Computed values

L21 CeAu2In by PBEsol+SOC => magnetic moment 0.12 μB per atom
MnAgCuAl (space group F-43m, #216) by DFT (LDA) => magnetic moment 0.88 μB per atom
FeRh4AuGa2 (space group P4/mmm), +3% biaxial strain in the (001) plane by DFT-HSE06 => magnetic moment 0.66 μB per atom
PdNi2In (space group P4/mmm, #123) by DFT-r2SCAN => magnetic moment 0.20 μB per atom